Computed values

With r²SCAN with HSE06 band edges, we obtain for Ga vacancy in GaAl7N8 (Cm) a ZPL (e⁻ capture at q = -2) of 1.98 eV, a Franck–Condon shift for electron capture at charge -2 of 0.63 eV, an average phonon energy ⟨ħω⟩ for electron trapping at a defect of charge -2 of 80 meV, a lower bound on the HR factor for electron capture at charge -2 of 7.8, a classical barrier for nonradiative electron capture in the -2 charge state of 0.73 eV and an emission peak energy for radiative electron capture in charge state -2 of 1.36 eV.
Calculations on the Al_Ge defect in Mg2GeO4 (Imma, orthorhombic) (in the growth that favours it most) with r²SCAN with HSE06 band edges (remark: further charges may be stable) yield a formation energy ΔE_f with the Fermi level at the center of the bandgap of 0.76 eV.
With r2SCAN, we obtain for the (001) surface plane of Co-Pd compound CoPd (Cmcm, orthorhombic) (CoPd-terminated, with CoPd beneath) a mean tensile surface stress (τ_11 + τ_22)/2 of 1.1 N/m.
Calculations on the strontium tin oxide Sr3Sn2O7 (Cmcm, orthorhombic) with r2SCAN yield a theoretical minimum vertical band gap in the presence of SOC of 3.26 eV.
With r²SCAN+rVV10 with HSE06 band edges, we obtain for the Sn_Se defect in zirconium tin selenide Zr3Sn2Se8 (C2/m, monoclinic) (site 4i at 0.11 0 0.4, in the growth that favours it most) (remark: further charges may be stable) a formation energy ΔE_f with the Fermi level at the center of the bandgap of 2.51 eV.
Calculations on the P_S defect in α-GeS (in the growth that favours it most) with r²SCAN+rVV10 with HSE06 band edges yield a defect formation energy at the valence band maximum (q = +1) of 1.46 eV, a defect formation energy at the valence band maximum (q = 0) of 1.29 eV and a defect formation energy at the valence band maximum (q = -1) of 1.38 eV.
With r²SCAN with HSE06 band edges, we obtain for the F_O defect in NaNO (P2_1/c, monoclinic) (site 4e at 0.03 0.15 0.86) a number of unpaired electrons (q = +1) of 0.00, a number of unpaired electrons (q = 0) of 1 and a number of unpaired electrons (q = -1) of 0.00.
With r2SCAN, we obtain for the (010) surface of SrTa2O6 (Pnma) (ending in half a plane of SrO2 over O) a change in distance of the outermost Sr atoms from the slab midplane on relaxation of 0.00 Å and a change in distance of the outermost O atoms from the slab midplane on relaxation of 0.02 Å.